Simulation summary

amorphous HfO2 with 6.7 OH per nm², Si atom (bonded to H and 3 C) of intact adsorbed SiHMe3, coverage 0.84 per nm²
functional: r2SCAN ΔSCF on r2SCAN+rVV10 geometries
remark: its lab check passed, but had no case like this; one small patch, and a learned potential made the glass
core-level Si 2p3/2 binding energy (from the vacuum level of the adsorbate-free surface, calibrated to one measured line): 105.39 eV

OH-terminated α-quartz SiO2(0001) with 9.7 OH nm⁻² as geminal silanols, surface O atom (bonded to H and Si, and to Hf of the adsorbate; donating an H bond to O; 0.2 Å above the adsorbate-free surface's top heavy atom) beside intact adsorbed HfI4, θ = 0.70 nm⁻²
functional: PBEsol ΔSCF on r2SCAN+rVV10 geometries
remark: its lab check passed, but had no case like this
core-level O 1s binding energy (from the vacuum level of the adsorbate-free surface, calibrated to one measured line): 538.69 eV
core-level O 1s binding-energy shift (relative to the substrate's own line): 0.71 eV

amorphous InGaZnO_x (In/Ga/Zn molar ratio 1/3/6), hydroxyl's O at interstitial H (charge +1)
functional: r2SCAN with half a core hole
remark: such values missed their lab check; a learned potential made the glass; some sites aren't minima in HSE06; some sites include a lasting rearrangement of the glass
centroid of the O K-edge absorption (over 528 to 548 eV, with 1 eV broadening, calibrated to ZnO's measured peak, mean over the 3 sites where it's bonded to 1 In and 2 Zn): 540.08 eV
centroid of the O K-edge absorption (over 528 to 548 eV, with 1 eV broadening, calibrated to ZnO's measured peak, mean over the 3 sites where it's bonded to 3 Zn): 540.16 eV
shift of the onset of the O K-edge absorption (relative to the same atom without the defect, mean over 15 sites): 2.09 eV
shift of the onset of the O K-edge absorption (relative to the same atom without the defect, lowest of 15 sites): 1.04 eV
shift of the onset of the O K-edge absorption (relative to the same atom without the defect, highest of 15 sites): 2.58 eV
scatter (1σ) of the shift of the onset of the O K-edge absorption (over 15 sites): 0.42 eV

gas-phase dissociative ionization e⁻ + Al(iPr)Cl2 → Al(iPr)Cl⁺ + Cl + 2 e⁻
functional: r2SCAN-D4//ωB97X-D3(BJ)
remark: not checked against measurements
thermochemical threshold energy at 0 K: 11.86 eV

clean (0001) surface of ruthenium, RuO4 adsorbed on a full inhibitor layer of acetic acid (bound by AcOH → C2H3O2* + ½ H2; 7.6 per nm²), less one molecule per cell,, slab cell with a surface area of 1.57 nm²
functional: r2SCAN+rVV10
remark: not checked against measurements
molecular adsorption energy (negative if bound): -4.32 eV

Cl_O in a-InGaZnO4 (cooling rate 270 K/ps), relative to half a molecule each of Cl2 and O2, electron chemical potential at the CBM, O site with original nearest neighbours Ga at 1.82, 1.84 Å and In at 2.31 Å
functional: HSE06 (relaxed in HSE06)
remark: a learned potential made the glass; not checked against measurements; one site in one model; may include the glass's own relaxation; includes a lasting rearrangement of the glass
formation energy (charge -1): 2.99 eV

ZrCl4 adsorbed on the fluorinated α-Al2O3(0001) surface with a bridging F density of 15.3 nm⁻², coverage 0.73 × 10¹⁴ cm⁻², molecular state
functional: r2SCAN+rVV10
shortest nonbonded distance from adsorbate Zr to surface F: 3.93 Å
largest change in Zr-Cl bond length on adsorption: 0.001 Å

amorphous InGaZnO_x (In/Ga/Zn molar ratio 2/1/1), O atom (bonded to 1 Ga and 2 Zn; to 1 Ga and 3 Zn without the defect; 2.71 Å from the defect) at an O vacancy holding one H (charge +1; as H on metal; the missing O was bonded to 1 Ga and 2 Zn; nearest metals Ga at 1.9 Å, Zn at 2.0 Å, Zn at 2.8 Å, Zn at 3.0 Å and Zn at 3.3 Å)
functional: r²SCAN
remark: such values missed their lab check; a learned potential made the glass
quadrupole coupling C_Q of ¹⁷O: 5.55 MHz
field-gradient asymmetry η: 0.40

a single Re adatom on W(110), unreacted with the surface
functional: r2SCAN+rVV10
remark: this method missed its lab check
binding energy against the free atom (positive if bound): 6.95 eV

gas-phase ion-pair formation e⁻ + GaCl(NEtMe) → GaCl⁻ + NEtMe⁺ (rearranged) + e⁻
functional: CCSD(T)//ωB97X-D3(BJ)
remark: not checked against measurements
thermochemical threshold energy at 0 K: 5.93 eV

diamond cubic Si (space group Fd-3m), interstitial vanadium (V, which isn't a vacancy), charge 0, spin 5/2, about Td symmetry, nucleus: V with 10 Si at 2.49 to 2.73 Å, part of the defect and with the most spin
functional: r2SCAN on HSE06 geometries
remark: not checked against measurements; the ground state is unsure
quadrupole coupling eQVzz/h of ⁵¹V: 0.00 MHz

an extra Mo atom in phosphosilicate glass with one P to eight Si, mean over cells' lowest sites
functional: HSE06 on r2SCAN geometries
remark: not checked against measurements; the glass is a bond-switching model; this method may prefer other sites
transition level above valence band (+2/+1): 3.31 eV
transition level above valence band (+1/0): 3.55 eV

surface reaction SiH2Cl2* → SiH2Cl* + Cl* on the Si-terminated IrSi(011) surface (axes b < a < c)
functional: rev-vdW-DF2
remark: not checked against measurements
reaction energy (each species adsorbed separately): -1.77 eV

Ti (space group P6_3/mmc, No. 194), O in an interstitial site at an edge ⟨a⟩ dislocation on the prismatic plane, 1/3⟨11-20⟩(1-100) slip system, line direction ξ = [0001], 1 defect per 9.2 Å of line length
functional: PBEsol
distance from O to its nearest atom (at the core): 2.06 Å
Löwdin charge of O (at the core): -0.64 e
distance of its best site from the core's centre: 6.8 Å
excess Voronoi volume of its best site in the clean core: 4.0 %

bare Mo(110), C atom (bonded to 3 H and Hf, and to 2 Mo of the surface) of intact adsorbed HfCp2Me2, coverage 0.89 per nm²
functional: r2SCAN on r2SCAN+rVV10 geometries
remark: partly dissociated, with a bond stretched by over 18%; at best metastable, as a reacted form is lower
Bader charge of C (ground state): -0.49 e
Bader charge of C (with the core hole, counting its charge): -1.21 e
adsorbate's gain of Bader electrons with the core hole (which overstates the charge transfer): 0.75

SiCl-covered Ni/Si-terminated NiSi(111), lateral cell area: 1.16 nm²
functional: RPBE//rev-vdW-DF2
remark: not checked against measurements; the surface itself rearranges
mean formation energy per adsorbate (5.2 per nm², against SiH4(g), HCl(g) and H2(g)): -0.91 eV